First-principles data

Pb2ZrTiO6 in R3m, Sn on Zr's site by DD-RSH-CAM (remark: this charge state isn't settled) -> nearest-neighbor Sn-O distance (charge state +4) 1.97 angstrom, Sn dopant offset from the lattice site at q = +4 0.39 angstrom, nearest-neighbor Sn-O distance (charge state 0) 2.02 angstrom, Sn dopant offset from the lattice site at q = 0 0.13 angstrom, nearest-neighbor Sn-O distance (charge state -2) 2.11 angstrom, Sn dopant offset from the lattice site at q = -2 0.26 angstrom
LiNbO3-type lithium tantalate, Sn_Ta by HSE06 -> nearest-neighbor Sn-O distance (charge state +3) 1.92 angstrom, Sn dopant offset from the lattice site at q = +3 0.31 angstrom, nearest-neighbor Sn-O distance (charge state -1) 2.01 angstrom, Sn dopant offset from the lattice site at q = -1 0.04 angstrom
o-hafnium oxide in #29, Sn_Hf by DD-RSH-CAM (remark: this charge state isn't settled) -> nearest-neighbor Sn-O distance (charge state +2) 1.99 angstrom, Sn dopant offset from the lattice site at q = +2 0.18 angstrom, nearest-neighbor Sn-O distance (charge state 0) 2.01 angstrom, Sn dopant offset from the lattice site at q = 0 0.07 angstrom, nearest-neighbor Sn-O distance (charge state -2) 2.15 angstrom, Sn dopant offset from the lattice site at q = -2 0.16 angstrom
ferroelectric strontium bismuth tantalate, Sn_Bi by r²SCAN -> nearest-neighbor Sn-O distance (charge state +1) 2.04 angstrom, Sn dopant offset from the lattice site at q = +1 0.32 angstrom